Computed values

| Crystal | Case | Method | Remark | (+2/+1) charge transition level above the VBM of 4H-SiC [eV] |
|---|---|---|---|---|
| C substituting for Si close to the interface of SiO2 with the polar 4H-SiC surfaces | 4H-SiC(000-1) C-face/SiO2, interface no. 2, 1.4 Å on the semiconductor side | hybrid DFT (HSE06) | one site in one model; a metastable level; includes a wider rearrangement of the stack; this method missed its lab check | 1.13 |